Simulation summary

Crystal  Space group  System  experiment  Theory  Remark  Electron effective mass [m0]
Pb3HfTi2O9  Cmmm  at 2 GPa  -  LDA  -  0.68
NaH4BO4  P21/c  at 2 GPa  -  PBE+D3(BJ)  -  0.54
HfSiC2  P3m1  -1.5% biaxial strain in the (11-20) plane, other dimensions held  -  PBE  -  0.54
tetragonal Zn₃P₂  -  -0.8% uniaxial strain along [100]  -  PBE  doubtful: the gap is so narrow that the bands may be inverted  0.15
CdZnW2O8  P2  +3% uniaxial strain along [010]  -  PBEsol  -  1.55
PbSnF₂Br₂  #99  on the lattice of PbSnF2Cl2  -  LDA  -  0.37
α-quartz SiO2  P3221  -  SiO2 (amorphous): electron mass 0.5 m_e (film, tunnelling effective mass, thermally grown thin oxide, Fowler-Nordheim tunnelling)  PBE  -  0.50
sinoite (Si₂N₂O)  -  +2% uniaxial strain along [100]  -  SCAN  -  0.45
K₄AlTaCl₁₂  #166  +0.8% biaxial strain in the (10-10) plane  -  AM05  doubtful  1.66
rutile ZnF₂  #136  -  -  PBE  -  0.43
Sb₂Hf₂O₇  #227  -  -  PBEsol  -  0.47
ScGaSb₂  #156  -  -  PBEsol  -  0.65